Computed values

With GGA-PBEsol, we obtain for monoclinic Sn3GeSi2N8 (#6) ((001) plane strained biaxially by +1.2%) a calculated smallest direct gap of 1.180 eV.